{"formula": "In2Al4N5Sb", "sg": "P3m1", "xc": "r2SCAN+D4", "DOS near EF (about ±0.4 eV) [states/eV per atom]": 0.101}
{"formula": "Zr₆CN₅", "sg": "C2/m", "case": "+1% uniaxial strain along [010]", "xc": "vdW-DF2", "DOS near EF (about ±0.4 eV) [states/eV per atom]": 0.321, "total energy per atom referenced to zero strain [meV per atom]": 1.328, "applied uniaxial stress (σ > 0 for tension) [GPa]": 3.156}
{"formula": "La2Ga4Si4ON", "sg": "P4/mmm", "xc": "MS1", "DOS near EF (about ±0.4 eV) [states/eV per atom]": 0.425}
{"formula": "Ca₂PdIrIn", "sg": "Pmmn", "case": "Pmmn order with 0% unlike pairs", "xc": "DFT-PBEsol", "remark": "doubtful: the average over energy may be far from the value at the Fermi level itself, and can even change the other way", "DOS near EF (about ±0.4 eV) [states/eV per atom]": 0.478}
{"formula": "In₄Sn₄BiSb₃", "sg": "P3m1", "xc": "DFT-HSE06", "DOS near EF (about ±0.4 eV) [states/eV per atom]": 0.343}
{"formula": "Co2PtNi2Al5", "sg": "P4mm", "case": "P4mm order with 9% unlike pairs", "xc": "DFT-r2SCAN", "DOS near EF (about ±0.4 eV) [states/eV per atom]": 0.448}
{"formula": "HfZr₂N₃", "sg": "P2₁/m", "xc": "DFT-r2SCAN", "DOS near EF (about ±0.4 eV) [states/eV per atom]": 0.305, "shear modulus (VRH average) [GPa]": 160.5, "Hill Young's modulus EH [GPa]": 401.2, "ν_VRH": 0.250, "longitudinal sound speed in the polycrystalline material [km/s]": 7.169, "transverse acoustic velocity vT in polycrystalline form [km/s]": 4.140}
{"formula": "gallium (Ga)", "sg": "R-3m", "case": "-2.25% biaxial strain in the (0001) plane", "xc": "DFT (LDA)", "DOS near EF (about ±0.4 eV) [states/eV per atom]": 0.255}